- β-ZrF4(100) with one added ZrF4 unit, reaction Zr* + 4 F* + Sn(acac)2(g) → ZrF3(acac)(g) + SnF(acac)(g) at the added Zr atom (originally bonded to 6 F), 1.54 nm² cell: r2SCAN+rVV10 (remark: this method missed its lab check on which materials etch) overall reaction energy per atom removed 1.58 eV
- the (110) twin boundary in B20 CoSi: PBEsol + Landauer transport (remark: the same calculation in r2SCAN missed its lab check on pure metals' clean boundaries; a lower structure may exist; sensitive to the cell, as the crystal has few channels; may not be converged) specific resistance of one spin channel alone (spin up) 21.8 fΩ m², specific resistance of one spin channel alone (spin down) 60.3 fΩ m²
- gas-phase dissociative ionization e⁻ + ZrMeCl → ZrCl + CH3⁺ + 2 e⁻: PBE0-D3(BJ)//ωB97X-D3(BJ) (remark: not checked against measurements; a ground state's spin is unsure) thermochemical threshold energy at 0 K 13.02 eV
- the reaction Al(CH3)F2* → Al(CH3)F* + F* on W(110): optB88-vdW//rev-vdW-DF2 (remark: the same calculation in rev-vdW-DF2 missed its lab check) activation barrier from the adsorbed reactant 0.65 eV, energy of the transition state relative to the gas-phase reactant -1.23 eV
- Te(SH)⁺ formation from gas-phase TeCl(SH) (e⁻ + TeCl(SH) → Te(SH)⁺ + Cl + 2e⁻): PBE0-D3(BJ)//ωB97X-D3(BJ) (remark: not checked against measurements; a ground state's spin is unsure) thermochemical threshold energy at 0 K 11.11 eV
- aqueous species Ce(C2O4)(H2O)6⁺, dodecahedral, doublet, ligand bound by 2 carboxyl O; ligand, in any protonation state: oxalate: ωB97M-V/SMD//B3LYP-D4 with 12 explicit outer waters total intrinsic atomic orbital charge on the outer waters 0.45 e
- NiAl (space group Pm-3m), Pd migration by the vacancy mechanism, on Al's site, paired with a vacancy of Al, rich limits set by the pure elements or spontaneous vacancies, ignoring other compounds: optB86b-vdW on r2SCAN geometries (remark: the same calculation in r2SCAN missed its lab check; an upper bound; diffusion in real samples may be far faster) activation energy of diffusion with equilibrium vacancies (Ni-rich) 2.66 eV, activation energy of diffusion with equilibrium vacancies (Al-rich) 3.73 eV
- ZrCu2Zn (space group Fm-3m), DFT-r2SCAN optimised crystal structure: r2SCAN + Boltzmann transport with a constant relaxation time (remark: this method missed its lab check on Hall coefficients for a constant mean free path) ordinary weak-field Hall coefficient at 295 K (negative if electron-like) 1.05 ×10⁻¹⁰ m³/C
- NH* → H* + N* on Ni/Si-terminated NiSi(111): RPBE//rev-vdW-DF2 (remark: not checked against measurements) reaction energy (each species adsorbed separately) 0.19 eV
- polar orthorhombic HfO2 (space group 29) with cation-site Ba at 3.12% and compensating O vacancies on 1.56% of the O sublattice, (111) thin film, in-plane biaxial strain +1%, one Hf31BaO63 quasirandom supercell, homogeneous ferroelectric switching along the polar/spacer layer-exchange path: DFT-PBEsol (remark: not checked against measurements) switching barrier 76.8 meV per formula unit, energy of the reversed state relative to the start, with the dopants left in place 22.6 meV per formula unit, spontaneous polarization (half the charge switched along c) 47.9 μC/cm²
- a shorted capacitor of polar (Pca21) Hf0.5Zr0.5O2 (001) between Mo(110) electrodes, 8 cation planes thick, ordered alloy, bcc Mo strained to fit the film, single domain, polarization counted from cubic fluorite, with Si in place of all the outermost cations at its top interface, polarized away from the top interface, planes counted from the interface that the polarization points away from: r2SCAN+rVV10 (remark: not checked against measurements) mean cation Bader charge in cation plane 1 2.78 e, mean cation Bader charge in cation plane 2 2.68 e, mean cation Bader charge in cation plane 3 2.67 e, mean cation Bader charge in cation plane 4 2.67 e, mean cation Bader charge in cation plane 5 2.67 e, mean cation Bader charge in cation plane 6 2.67 e
- initially clean Ge(100)-p(2×2) with buckled dimers after adsorption of 12.5 Br atoms per nm², 1.28 nm² surface cell: rev-vdW-DF2//r2SCAN+rVV10 (remark: a rebuilt layer, which a real surface needn't reach; r2SCAN+rVV10 missed its lab check on level shifts) shift of the vacuum level from the unmodified surface (against the potential deep in the slab) 1.29 eV
- free pair of neutral gallium and lutetium atoms, lowest-energy electronic state found: scalar-relativistic r2SCAN highest occupied orbital energy (2.4 Å apart) -4.32 eV
- reaction H2O* + I* → HI* + OH* on the Mo(321) surface: rev-vdW-DF2 (remark: this method missed its lab check) activation barrier from the separately adsorbed reactants 0.89 eV
- Si (space group Fd-3m), cleavage through a sheet of Ga on Si sites in the (111) plane, 1.95 Ga per nm² or 1 per 4 primitive cells of the plane, neutral cell, cut between atomic planes 2.36 Å apart, with Ga on the relaxed surface after cleaving: DFT (r2SCAN) Bader charge of Ga 0.18 e, shortest Ga-Si distance 2.334 Å, height of Ga above the outermost host atom -0.25 Å
- AlH(CH3)Br* on Al-terminated Al3Ta(110): detailed balance with unit sticking on r2SCAN+rVV10//rev-vdW-DF2 (remark: the same calculation in rev-vdW-DF2 missed its lab check on binding energies) log10 of the desorption rate constant in s⁻¹ (200 °C) -5.7, log10 of the desorption rate constant in s⁻¹ (300 °C) -1.6, log10 of the desorption rate constant in s⁻¹ (400 °C) 1.2
- amorphous Ta2O5 with 4.7 OH per nm², adsorbed product of the step O-HfCl3* + H2O → O-HfCl2(OH)* + HCl (earlier: HfCl4 binds at O-H and loses Cl as HCl), coverage 0.79 per nm²: r2SCAN on r2SCAN+rVV10 geometries (remark: one small patch, and a learned potential made the glass; the surface is metastable, as it has a lower form; the product may have lower forms) shift of the vacuum level by the adsorbate (relative to the adsorbate-free surface) 1.10 eV
- beta-Si3N4 (space group P63/m), point defect V_Si, charge 0, spin 1, about Cs symmetry, nucleus: Si with 4 N at 1.70 to 1.74 Å, 1.7 Å from the atom with the most spin, mean of 2 alike: r2SCAN on HSE06 geometries net spin on the atom (in its Voronoi cell) 0.002 electrons
- amorphous indium zinc oxide with an atomic In:Zn ratio of 1:2, In atom (neighbours O at 2.13, 2.14, 2.16, 2.24, 2.28 and 2.29 Å; nearest metal Zn at 3.02 Å; 4.77 Å from the defect) at interstitial H (charge 0; as H on metal; nearest metals Zn at 1.7 Å, Zn at 1.8 Å, Zn at 2.5 Å, Zn at 3.1 Å and In at 3.3 Å): LAK on r2SCAN geometries (remark: a learned potential made the glass; the structure isn't a minimum in HSE06; the isotropic part lacks core polarization; this form is never the stable one in HSE06) isotropic ¹¹⁵In hyperfine coupling -49.1 MHz, principal ¹¹⁵In hyperfine value (smallest in size) -48.0 MHz, principal ¹¹⁵In hyperfine value (middle in size) -49.3 MHz, principal ¹¹⁵In hyperfine value (largest in size) -50.0 MHz
- dissociative ionization of gaseous MoCl(CO) by electron impact to give MoCl + CO⁺ + 2 e⁻: CCSD(T)//ωB97X-D3(BJ) (remark: not checked against measurements) thermochemical threshold energy at 0 K 15.40 eV
- PdH (space group Fm-3m), DFT-r2SCAN optimised crystal structure: LAK + Boltzmann transport with a constant mean free path (remark: the same calculation in r2SCAN missed its lab check; the lattice has imaginary phonons at 295 K in one or more functionals) apparent carrier density from the size of the mean Hall coefficient at 295 K 26.2 ×10²² cm⁻³, Hall mobility at 295 K per nm of mean free path 0.264 cm²/(V s)
- pristine TiN(100) against an amorphous SiO2 surface carrying 4.1 OH groups per nm², initial uptake of (2,4-dimethylpentadienyl)(ethylcyclopentadienyl)ruthenium after the inhibitor (dimethylamino)trimethylsilane (100 Pa; a layer with a one-molecule gap in each cell wherever it stays), precursor pressure of 10 Pa: transition-state theory on r2SCAN+rVV10 (no better than guessing on published processes) (remark: this method missed its lab check on sticking probabilities; first steps on ideal surfaces, not a film's selectivity; one patch of a glass that a learned potential made; the limits are for a further step that takes 1 s or no time; the slab has a lower form; this approach missed its lab check on selectivity; uptake on SiO2 is rough; uptake on TiN(100) may be too high) lower limit of log10 of the uptake rate on TiN(100) over that on SiO2 (150 °C) 11.1, lower limit of log10 of the uptake rate on TiN(100) over that on SiO2 (250 °C) 8.6, upper limit of log10 of the uptake rate on TiN(100) over that on SiO2 (150 °C) 13.7, upper limit of log10 of the uptake rate on TiN(100) over that on SiO2 (250 °C) 11.1
- Ta (space group Im-3m), free-standing 1.17 nm thick (110) film, 5 atomic layers, with 6.5 N atoms/nm² adsorbed in an ordered layer on the top face, 300 K, current along [1-1-1], by projection on atomic spheres: DFT (r2SCAN) share of the ballistic conductance (on the adsorbed N) 1.4 %, share of the ballistic conductance (layer 1 from the top) 15.7 %, share of the ballistic conductance (layer 2 from the top) 17.8 %, share of the ballistic conductance (layer 3 from the top) 20.1 %, share of the ballistic conductance (layer 4 from the top) 19.9 %, share of the ballistic conductance (layer 5 from the top) 24.9 %
- dissociation of InHBr2 into InBr2 and H in the gas phase: B2GP-PLYP-D3(BJ)//ωB97X-D3(BJ) (remark: not checked against measurements) bond dissociation energy at 0 K 2.65 eV
- a-InGaZnO4 (low density, 5.24 g/cc), O atom (of those within 4 Å) whose 1s level changes most at an O vacancy (charge 0): r2SCAN with a full core hole (remark: such values missed their lab check; a learned potential made the glass; some sites include a lasting rearrangement of the glass) shift of the centroid of the O K-edge absorption (relative to the same atom without the defect, mean over 17 sites) 0.05 eV, shift of the centroid of the O K-edge absorption (relative to the same atom without the defect, lowest of 17 sites) -0.27 eV, shift of the centroid of the O K-edge absorption (relative to the same atom without the defect, highest of 17 sites) 0.50 eV, scatter (1σ) of the shift of the centroid of the O K-edge absorption (over 17 sites) 0.23 eV, shift of the centroid of the O K-edge absorption (relative to the same atom without the defect, mean over the 4 sites where it's bonded to 1 In and 2 Ga) 0.23 eV, shift of the centroid of the O K-edge absorption (relative to the same atom without the defect, mean over the 3 sites where it's bonded to 1 In, 1 Ga and 1 Zn) 0.00 eV
- gas-phase dissociative ionization e⁻ + WO2Me2 → WO2Me⁺ + CH3 + 2 e⁻: r2SCAN-D4//ωB97X-D3(BJ) (remark: not checked against measurements) thermochemical threshold energy at 0 K 11.99 eV
- amorphous In-Ga-Zn oxide (In:Ga:Zn = 1:2:1), O atom (bonded to 1 In, 2 Ga and 1 Zn; 3.94 Å from the defect) at interstitial H (charge -1; as a hydroxyl; nearest metals Zn at 2.5 Å, Zn at 2.5 Å, Zn at 2.5 Å, Ga at 3.2 Å and Ga at 3.2 Å): DFT (r2SCAN) (remark: such values missed their lab check; a learned potential made the glass; metals trap two of the electrons, and in HSE06 such forms are almost never as stable as charge +1; includes a lasting rearrangement of the glass) quadrupole coupling C_Q of ¹⁷O 2.57 MHz, field-gradient asymmetry η 0.75
- polar orthorhombic ZrO2 (space group 29) with cation-site Gd at 6.25% and compensating O vacancies on 1.56% of the O sublattice, no applied stress, one quasirandom Zr30Gd2O63 supercell, single-domain homogeneous reversal by way of the T phase (P4_2/nmc): DFT-PBEsol (remark: the same calculation in r2SCAN+rVV10 missed its lab check; real films switch at far lower fields) intrinsic coercive field from the path's steepest slope (forward) 6.8 MV/cm, intrinsic coercive field from the path's steepest slope (backward) 5.3 MV/cm
- WBr4 on Si-terminated tetragonal WSi2(112): detailed balance with unit sticking on RPBE//rev-vdW-DF2 (remark: the same calculation in rev-vdW-DF2 missed its lab check on binding energies; the surface itself rearranges) log10 of the desorption rate constant in s⁻¹ (200 °C) 3.1, log10 of the desorption rate constant in s⁻¹ (300 °C) 5.7, log10 of the desorption rate constant in s⁻¹ (400 °C) 7.5
- orthorhombic Pca2_1 Hf0.5Zr0.5O2 with Gd and Si on 6.25% and 3.12% of the cation sites and compensating V_O on 1.56% of the O sites, fully relaxed, single Zr15Hf14Gd2SiO63 SQS: r2SCAN+rVV10 mean Bader charge of Gd 2.21 e, mean Bader charge of Hf 2.73 e, mean Bader charge of Zr 2.69 e, mean Bader charge of Si 3.30 e, mean Bader charge of O -1.37 e
- Ti2CS (space group P63/mmc), r2SCAN structure: LAK + Boltzmann transport with a constant mean free path (remark: not checked against measurements) transverse orbital magnetoresistance Δρ/ρ (averaged over three axes, with field times mean free path at 100 T nm) 4.6 %, transverse orbital magnetoresistance Δρ/ρ (averaged over three axes, with field times mean free path at 1000 T nm) 110 %, longitudinal orbital magnetoresistance Δρ/ρ (averaged over three axes, with field times mean free path at 100 T nm) 2.4 %, longitudinal orbital magnetoresistance Δρ/ρ (averaged over three axes, with field times mean free path at 1000 T nm) 33 %
- a-Al2O3 (7.2 OH/nm²), N atom (bonded to C and N, and to Al of the surface) of intact adsorbed 1,2,4-triazole, θ = 0.90 nm⁻²: r2SCAN+rVV10 (remark: one small patch, and a learned potential made the glass; the surface is metastable, as it has a lower form) bond length N-C 1.33 Å, bond length N-N 1.35 Å, bond length N-Al (to the surface) 2.02 Å, height above the adsorbate-free surface's top heavy atom 0.0 Å